Q: What does DFT-LDA give for a neutral Cu vacancy defect in ZrCu4Zn (#216) (calculated in a cell of 24 atoms)?
A: The density of states N(E) averaged over approximately E_F ± 0.4 eV is 0.416 states/eV per atom.

Q: What does DFT (PBEsol) give for Co substituting for Cu in PtCuTe4 (P2/m) (1 in 8)?
A: The density of states N(E) averaged over approximately E_F ± 0.4 eV is 0.515 states/eV per atom.

Task: estimate the DFT (PBEsol) result for Ni substituting for Co in BaCoGa4 (Pmma) (1 in 4).
Answer: density of states N(E) averaged over approximately E_F ± 0.4 eV 0.423 states/eV per atom

Q: What does DFT (PBEsol) give for Pt substituting for Pd (site 1 of 2) in Hf5Pd3 (#123) (1 out of 12)?
A: The density of states N(E) averaged over approximately E_F ± 0.4 eV is 0.770 states/eV per atom.

Task: estimate the DFT-LDA result for a neutral Ru vacancy defect (site 2 of 2) in LaBiRu2O6 (#146) (calculated in a cell of 30 atoms) (remark: doubtful: the average over energy may be far from the value at the Fermi level itself, and can even change the other way).
Answer: density of states N(E) averaged over approximately E_F ± 0.4 eV 0.713 states/eV per atom

Q: What does hybrid DFT (HSE06) give for GdSnO (#129) (remark: doubtful)?
A: The density of states N(E) averaged over approximately E_F ± 0.4 eV is 0.188 states/eV per atom.

Q: What does DFT-LDA give for the (010) surface of orthorhombic NiGe (Pnma) (6.9 Å film)?
A: The density of states N(E) averaged over approximately E_F ± 0.4 eV is 0.523 states/eV per atom.

Task: estimate the DFT (r2SCAN) result for Y substituting for W in monoclinic tungsten diphosphide (1 out of 12).
Answer: density of states N(E) averaged over approximately E_F ± 0.4 eV 0.313 states/eV per atom

Q: What does DFT (r2SCAN) give for a neutral Hf vacancy defect (3-fold site) in Hf4ZnN2 (#11) (calculated in a cell of 28 atoms)?
A: The density of states N(E) averaged over approximately E_F ± 0.4 eV is 0.372 states/eV per atom.

Task: estimate the DFT (PBEsol) result for Cu substituting for Fe in Zr4FeNi (#97) (1 out of 4).
Answer: density of states N(E) averaged over approximately E_F ± 0.4 eV 1.207 states/eV per atom

Q: What does hybrid DFT (HSE06) give for In substituting for Au in BaAuGe (P63/mmc) (1 in 8)?
A: The density of states N(E) averaged over approximately E_F ± 0.4 eV is 0.510 states/eV per atom.

Q: What does N12 give for Zr3Fe2Cu (#123)?
A: The density of states N(E) averaged over approximately E_F ± 0.4 eV is 0.845 states/eV per atom.

Q: What does HSEsol give for Ir substituting for Ta in anti-CdI2-type ditantalum carbide (Ir doping level: 16.7%)?
A: The density of states N(E) averaged over approximately E_F ± 0.4 eV is 0.352 states/eV per atom.

Task: estimate the mBEEF result for neutral Au on the Sn site in AgAuSn (#216) (calculated in a cell of 24 atoms).
Answer: density of states N(E) averaged over approximately E_F ± 0.4 eV 0.369 states/eV per atom

Q: What does DFT (r2SCAN) give for Ag substituting for Zn in SrZnGa (P63/mmc) (1 in 8)?
A: The density of states N(E) averaged over approximately E_F ± 0.4 eV is 0.652 states/eV per atom.

Task: estimate the MVS result for a neutral Sb-on-Ni antisite (5-fold site) in Sr2PtNi3Sb4 (P-4m2) (30-atom cell).
Answer: density of states N(E) averaged over approximately E_F ± 0.4 eV 0.448 states/eV per atom

Task: estimate the hybrid DFT (HSE06) result for a neutral Al vacancy defect in Mg2NiAl3 (#194) (calculated in a cell of 36 atoms).
Answer: density of states N(E) averaged over approximately E_F ± 0.4 eV 0.267 states/eV per atom

Q: What does DFT (r2SCAN) give for Zn substituting for Ga (9-fold site) in MnGa5 (#140) (1 out of 20)?
A: The density of states N(E) averaged over approximately E_F ± 0.4 eV is 0.446 states/eV per atom, the spin polarization around the Fermi energy is -42.91 %, the total magnetic moment per cell is 11.41 μB and the largest local magnetic moment (spin contribution) is 2.969 μB.

Task: estimate the r2SCAN-L result for MoN (P3m1).
Answer: density of states N(E) averaged over approximately E_F ± 0.4 eV 0.587 states/eV per atom

Q: What does hybrid DFT (HSE06) give for a neutral Ge vacancy defect in Sn2GeTe4 (#2) (calculated in a cell of 35 atoms)?
A: The density of states N(E) averaged over approximately E_F ± 0.4 eV is 0.331 states/eV per atom.

Q: What does vdW-DF3-opt2 give for Br substituting for S (site 3 of 4) in Hf3NbS8 (P-3m1) (1 in 24)?
A: The density of states N(E) averaged over approximately E_F ± 0.4 eV is 0.327 states/eV per atom.

Q: What does SG4 give for a neutral B interstitial in YPd6Cu6 (C2/m) (26-atom cell)?
A: The density of states N(E) averaged over approximately E_F ± 0.4 eV is 0.354 states/eV per atom.

Task: estimate the DFT (PBEsol) result for Br substituting for S in a sheet of tantalum disulphide (TaS2) (1 out of 24).
Answer: density of states N(E) averaged over approximately E_F ± 0.4 eV 0.369 states/eV per atom

Task: estimate the MS0 result for HfTa3Si2 (Fmm2).
Answer: density of states N(E) averaged over approximately E_F ± 0.4 eV 0.548 states/eV per atom

Q: What does r2SCAN+SOC give for Au4InSn2 (Pbam)?
A: The density of states N(E) averaged over approximately E_F ± 0.4 eV is 0.338 states/eV per atom.

Task: estimate the DFT (PBEsol) result for Mg2NiS4 (#74).
Answer: density of states N(E) averaged over approximately E_F ± 0.4 eV 0.475 states/eV per atom

Q: What does HISS give for TiSi2 (P3212)?
A: The density of states N(E) averaged over approximately E_F ± 0.4 eV is 0.289 states/eV per atom.

Q: What does DFT (r2SCAN) give for Cd substituting for In (next to 6 Pd) in Y2PtPd3In2 (#156) (1 out of 8)?
A: The density of states N(E) averaged over approximately E_F ± 0.4 eV is 0.506 states/eV per atom.

Task: estimate the hybrid DFT (HSE06) result for Sc2Co2Si (#2).
Answer: density of states N(E) averaged over approximately E_F ± 0.4 eV 0.560 states/eV per atom

Q: What does DFT (r2SCAN) give for Ca substituting for Mg (next to 2 Ir, 5 La, 4 Mg and 1 Rh) in Mg4La2IrRh (Amm2) (1 in 12)?
A: The density of states N(E) averaged over approximately E_F ± 0.4 eV is 0.611 states/eV per atom.

Q: What does DFT (r2SCAN) give for YbNiAl (P31m) (remark: doubtful: it relaxed to a cell whose proportions differ from the given one's by over 8%)?
A: The density of states N(E) averaged over approximately E_F ± 0.4 eV is 3.249 states/eV per atom.

Task: estimate the DFT (r2SCAN) result for Ti5Al2C2N (#166).
Answer: density of states N(E) averaged over approximately E_F ± 0.4 eV 0.373 states/eV per atom